Computed values

| Compound | Case | Theory | Remark | Result |
|---|---|---|---|---|
| amorphous In-Ga-Zn-O (In:Ga:Zn = 2:1:2) | O atom (bonded to 1 In and 2 Zn; 2.31 Å from the defect) at interstitial H (charge +1; as a hydroxyl; nearest metals Zn at 2.5 Å, Zn at 2.6 Å, In at 2.8 Å, Zn at 2.9 Å and Zn at 3.0 Å) | DFT (r2SCAN) | not checked against measurements; a learned potential made the glass; without the cell's charged background, about 0.2 eV higher per unit of positive charge; with the core hole its sign may differ | O 1s BE shift (initial state only) vs. mean O BE of the defect-free film -0.12 eV; initial-state O 1s core-level shift (CLS) from the same atom's binding energy in the pristine structure 0.27 eV |
| the aqueous equilibrium C6H5N3 ⇌ C6H4N3⁻ + H⁺ | ligand, in any protonation state: benzotriazole | LC-ωPBE-D3(BJ)/SMD//B3LYP-D4 with no outer waters and a literature proton hydration energy | the same calculation in ωB97M-V/SMD missed its lab check; the method's mean absolute error on like measurements is 3.8 log units | pK_a at 25 °C 14.7 |
| monoclinic Ga2O3 | C dopant on an O site, charge -2, at a 4-fold site of O, Cs symmetry, local vibrational mode: the only one, mainly a stretch of Ga-C | DFT (r2SCAN) | its lab check passed, but had no case like this | harmonic vibrational frequency shift on substituting ¹³C for the defect's ¹²C -31.8 1/cm |
| rutile modification of TiO2 | (111) film coherently strained to WO2, space group C2/c, ideal rutile axes with a ≤ b | DFT (PBEsol) | not checked against measurements | unit-cell dimension a 4.748 Å; lattice parameter b 4.748 Å; c 2.918 Å; formula unit volume Vfu 32.83 Å3; maximum angular distortion of the unit cell from 90° 3.5 deg |
| diamond (C) | substitutional Ca dopant, 1 × 10²⁰ cm⁻³ defects in the -1 charge state, 1 unpaired electron each, at 300 K in the relaxation time approximation, excluding scattering by free carriers | HSE06 (partly with r2SCAN force constants) + T-matrix and Boltzmann transport | the same calculation in r2SCAN missed its lab check on dopants that give free carriers; leaves out scattering by the defect's spin or reorientation; from a small supercell, whose images affect the defect strongly | phonon frequency at 50% cumulative lattice thermal conductivity 9.8 THz; phonon mean-free-path threshold below which 50% of heat conduction occurs 200 nm |
| nitrogen substituting for oxygen in amorphous indium zinc oxide with In:Zn = 1:2 | O site with bond lengths of 1.95, 2.03 Å (O–Zn) and 2.12, 2.51 Å (O–In) before defect formation, εF at the CBM, μ = ½E(N2) and ½E(O2) | DFT (r2SCAN) | a learned potential made the glass; not checked against measurements, and a related check on crystals missed; one site in one model | formation energy of the defect in the -1 charge state 4.44 eV |
| bare Ru(0001) | reaction Ru(tmm)(CO)3 → C7H5O3Ru* + H* (by C-H scission; Ru(tmm)(CO)3 = tricarbonyl(trimethylenemethane)ruthenium) at a full inhibitor layer of 3-hexyne (bound by hexyne → C6H9* + ½ H2; 3.2 per nm²), 1.57 nm² cell, gas at 10 Pa | transition-state theory on rev-vdW-DF2//r2SCAN+rVV10 | not checked against measurements; assumes that the H is carried off; the inhibitors move aside, over an unknown barrier; with estimated vibrations | log10(net TOF / s⁻¹) at 150 °C, without competing reactions -20.9; log10(net TOF / s⁻¹) at 250 °C, without competing reactions -17.2; log10(net TOF / s⁻¹) at 350 °C, without competing reactions -14.6 |
| SnCl4 + SiH2Cl2 → Sn(SiHCl2)Cl3 + HCl (silylation, gas phase) | - | PBE0-D3(BJ)//ωB97X-D3(BJ) | not checked against measurements | Δ‡H at 298 K (singlet PES, referenced to separated reactants) 187.5 kJ/mol |
| Sn solute at the CSL-matched Cu(111)‖Ru(0001) interface | substituting on the most open Cu site, one solute atom per 0.72 nm², matched at 13:12 surface cells, rotated by 16.1°, Ru strained by -2.7% and -2.7% | DFT (r2SCAN) | not checked against measurements; an idealized interface, with no sites tried inside the Ru | energy change on moving the solute from a substitutional site in bulk Cu to the segregation site -0.28 eV |
| bare Al(111) | O atom (bonded to 3 Al of the surface) of the adsorbed product of the step MoO2Cl2 → MoOCl2* + O*, coverage 0.91 per nm² | r2SCAN on r2SCAN+rVV10 geometries | the product may have lower forms | Bader charge on O in the ground state -1.75 e; q_Bader(O) with the core hole (hole charge included) -1.07 e; number of electrons gained by the adsorbate on core-hole formation from Bader analysis, which overestimates the charge transfer 0.35 |
| Si–N bond cleavage in the silicon nitride cluster model Si(NHSiH3)3-NH2 by HF with H3PO4 in aqueous solution | 3 additional explicit water molecules, 1 M preassociated etchant, associative pathway | PBE0-D3(BJ)/SMD//B3LYP-D4 | this method missed its lab check; ωB97M-V's Si-N barriers are far below those from measured etch rates | maximum Gibbs energy rise from the reactants or any on- or off-path minimum to a later transition state at 25 °C 70.1 kJ/mol; log10 k (Eyring, per bond, k in s⁻¹, 25 °C, 1 M preassociated etchant) 0.5 |
| breakdown of CH2C already adsorbed on molybdenum (110) into CH2* and adsorbed C | - | harmonic transition-state theory on r2SCAN+rVV10//rev-vdW-DF2 | the same calculation in rev-vdW-DF2 missed its lab check on barriers | lg(k_fwd/s⁻¹) at 200 °C 1.2; lg(k_fwd/s⁻¹) at 300 °C 3.3; lg(k_fwd/s⁻¹) at 400 °C 4.8; log10 of the reverse rate constant in s⁻¹ at 300 °C, per site at unit coverages -0.5 |
| the gas-phase dissociative electron attachment e⁻ + CuFCl → CuCl⁻ + F | - | CCSD(T)//ωB97X-D3(BJ) | not checked against measurements | thermochemical onset at 0 K 2.02 eV |
| amorphous SiO2 with 4.1×10¹⁴ OH/cm² | MoF6 adsorbed on a full inhibitor layer of bis(dimethylamino)dimethylsilane (bound by SiMe2(NMe2)2 + H* → SiC4H12N* + C2H7N; 2.1 per nm²), surface cell area 1.45 nm² | r2SCAN+rVV10 | one patch of a glass that a learned potential made; the slab has a lower form | shortest distance from the molecule's F to the surface's Si 3.17 Å; elevation of the precursor's Mo above the highest non-hydrogen atom of the undisturbed layer 0.1 Å; net QTAIM (Bader) charge of the adsorbed species -0.39 e |
| fluorine substituting for oxygen in amorphous indium gallium oxide with In:Ga = 1:2 | site: O, original bonds: O–Ga 1.94 Å, O–Ga 1.97 Å, O–In 2.19 Å | DFT (r2SCAN) | a learned potential made the glass; not checked against measurements; one site in one model | reaction energy for filling the oxygen vacancy with ½F2 (charge state 0 → +1, Fermi level at the CBM, negative if favorable) -5.47 eV; reaction energy for filling the oxygen vacancy with ½F2 (charge state +2 → +1, Fermi level at the CBM, negative if favorable) -4.26 eV |
| O vacancy with 2 added H atoms near the amorphous Al2O3/amorphous In3GaZn2O8 interface | within non-crystalline Al2O3, 0.4 Å from interface no. 2 | DFT (r2SCAN) | one site in one model; a nearby site is lower; a lower state of another sort isn't counted; includes a wider rearrangement of the stack; a lower structure may be missing; the passivant doesn't stay bonded at the defect; the defect moves or rebonds away from this site; its depth differs with its charge; not checked against measurements | reaction energy for defect passivation using H2 molecules as source or sink of atoms, Fermi level at the middle of the amorphous In3GaZn2O8 band gap (exothermic negative) -1.46 eV |